Computed values

[HSE06] Ga3Al2P3S3 in No. 25, P monovacancy (V(P)), Wyckoff site 1c, atomic coordinates 0.5, 0, 0.74 (remark: further charges may be stable): charge-state transition level (3+/1+) referenced to the VBM = 0.20 eV, charge-state transition level (3+/1+) under the CBM = 2.47 eV, charge-state transition level (1-/3-) referenced to the VBM = 2.32 eV, charge-state transition level (1-/3-) under the CBM = 0.35 eV
[r2SCAN with HSE06 band edges] rhombohedral DyOF, Dy monovacancy (V(Dy)) (remark: 4f levels left out): charge-state transition level (3+/2+) referenced to the VBM = 0.43 eV
[r2SCAN with HSE06 band edges] Aurivillius-phase Bi2W2O9 in No. 60, antisite W on the Bi sublattice (W(Bi)) (remark: further charges may be stable): charge-state transition level (3+/2+) referenced to the VBM = 2.72 eV, charge-state transition level (3+/2+) under the CBM = 0.85 eV
[r2SCAN with HSE06 band edges] monoclinic ZrO2 in P21/c, interstitial Co: charge-state transition level (4+/3+) referenced to the VBM = 0.36 eV
[HSE06] amorphous Si3N4, Co on Si's site, mean over sites (remark: this method failed its lab check in oxides; a learned potential made the glass): charge-state transition level (0/1-) referenced to the VBM = 0.62 eV, charge-state transition level (0/1-) under the CBM = 3.59 eV, charge-state transition level (1-/2-) referenced to the VBM = 1.73 eV, charge-state transition level (1-/2-) under the CBM = 2.48 eV, charge-state transition level (2-/3-) referenced to the VBM = 4.03 eV, charge-state transition level (2-/3-) under the CBM = 0.18 eV
[HSE06] CaH2P2O7 in No. 15, H self-interstitial (H(i)): charge-state transition level (1+/1-) referenced to the VBM = 4.45 eV, charge-state transition level (1+/1-) under the CBM = 3.25 eV
[r2SCAN with HSE06 band edges] pyrochlore Bi2Pt2O7, Mn replacing Pt (Mn(Pt)) (remark: further charges may be stable): charge-state transition level (0/1-) referenced to the VBM = 1.19 eV, charge-state transition level (0/1-) under the CBM = 0.90 eV, charge-state transition level (1-/2-) referenced to the VBM = 1.44 eV, charge-state transition level (1-/2-) under the CBM = 0.65 eV
[r2SCAN with HSE06 band edges] SrGaTaO5 in No. 15, W replacing Ta (W(Ta)): charge-state transition level (1+/0) referenced to the VBM = 3.97 eV, charge-state transition level (1+/0) under the CBM = 1.25 eV, charge-state transition level (0/1-) referenced to the VBM = 4.51 eV, charge-state transition level (0/1-) under the CBM = 0.71 eV, charge-state transition level (1-/2-) referenced to the VBM = 5.14 eV, charge-state transition level (1-/2-) under the CBM = 0.08 eV
[r2SCAN with HSE06 band edges] ordered Ba0.75Sr0.25O in No. 65, Sr self-interstitial (Sr(i)) (remark: further charges may be stable): charge-state transition level (2+/1+) referenced to the VBM = 3.39 eV
[HSE06] HgRh2Se4 in No. 227, Rh self-interstitial (Rh(i)): charge-state transition level (1+/0) referenced to the VBM = 0.94 eV, charge-state transition level (1+/0) under the CBM = 0.01 eV
[r2SCAN with HSE06 band edges] ZnO, Zn self-interstitial (Zn(i)) (remark: further charges may be stable): charge-state transition level (1+/0) referenced to the VBM = 2.49 eV
[HSE06] ordered GaSb0.5As0.5 in No. 122, Cr replacing Ga (Cr(Ga)): charge-state transition level (0/1-) referenced to the VBM = 0.42 eV, charge-state transition level (0/1-) under the CBM = 0.65 eV